First-principles data

Task: estimate the LDA result for KAgC2 (space group P4/mmm) (-2.25% biaxial strain in the (110) plane).
Answer: calculated E_g 1.92 eV

Task: estimate the HSE06 result for NbRuCN (space group Amm2).
Answer: calculated E_g 0.00 eV

Q: What does r2SCAN give for FrNS3 (space group R3m) (remark: doubtful: the gap is so narrow that the bands may be crossed or inverted)?
A: The calculated E_g is 0.04 eV.

Q: What does HSE06 give for HgCd4SSe4 (space group R3m)?
A: The calculated E_g is 0.94 eV.